Simulation summary

formula & theory & remark & Γex per path for step descent at 25 °C [s⁻¹] & Γex per path for step descent at 100 °C [s⁻¹] & Γex per path for step descent at 250 °C [s⁻¹] & Γex per path for step descent at 400 °C [s⁻¹] \\
\hline
single Cu adatom at a B-type step on Cu(111) with 50% Ti in the edge row, at every other site & transition-state theory on PBEsol & the same calculation in r2SCAN+rVV10 missed its lab check on barriers; the added element's arrangement is assumed; the prefactor is assumed, and may be tenfold off; only a scale, as the barrier is under 3 kT & 4.6e+11 & 6.2e+11 & 8.8e+11 & 1.1e+12 \\